KLa12Sn2VO24 (R3) / r2SCAN / elastic shear modulus: 32 GPa / Young's modulus: 87 GPa
Co9Ge2Si (Immm) / r2SCAN / formation energy: -0.1 eV atom⁻¹
La2 Os1 (Pnma, #62), no spin / r2SCAN / ρ_calc: 8.43 g cm⁻³ / cohesive energy Ec: 5.41 eV atom⁻¹ / N(EF): 0.818 per eV per atom
Ba5 O2 Sb2 (Pbam, #55) / r2SCAN / net magnetization: 0.0 μ_B/atom
LaSb3S6 (Pc) / r2SCAN+D4 / net magnetization: 0.0 μ_B/atom
lanthanum pyrosilicate (C2/m, #12) / an estimate of Ce³⁺'s light (r2SCAN+U ΔSCF and a learned potential's force constants) / estimated Ce³⁺ Stokes shift: 0.28 eV / estimated spectral width of each of the two luminescence bands of trivalent cerium at 300 K: 227 meV
Ba5 F2 Nb14 O23 Sc2 (I4/mmm, #139) / PBEsol / bulk elastic modulus: 168 GPa
As3 Bi1 O32 Pr8 V4 (I-42m, #121) / r2SCAN (remark: 4f moments left out) / net magnetization: 0.0 μ_B/atom
(0001) In1 S2 Ta1 surface (P-6m2, #187) / r2SCAN+rVV10 / vacuum work function: 3.6 eV
Co1 Si5 Y3 (P-62m, #189) / r2SCAN+rVV10 / ρ_calc: 4.87 g cm⁻³ / formation energy with respect to competing phases: 196 meV atom⁻¹ / cohesive energy Ec: 5.26 eV atom⁻¹ / N(EF): 0.43 per eV per atom
Cl1 N1 Ta1 (R-3m, #166) / r2SCAN+rVV10 / computed VBM–CBM gap: 0.0 eV
Ag15 Al7 Ga8 Se32 Sr1 Zn1 (P-4, #81) / HSEsol / computed VBM–CBM gap: 1.6 eV
cupric nitrate (Pmc21, #26) / r2SCAN+U+rVV10 / ρ_calc: 2.59 g cm⁻³
Cu16 Ge7 S32 Si1 Zn8 (P1, #1), no spin / r2SCANh / mean atomic volume: 19 Å³ per atom
Hg1 La2 O6 Ti1 (P21/c, #14) / r2SCAN / formation energy: -3.0 eV atom⁻¹
In1 La4 Rb1 Te4 (P2/m, #10) / PBEsol / elastic shear modulus: 19 GPa / Young's modulus: 48 GPa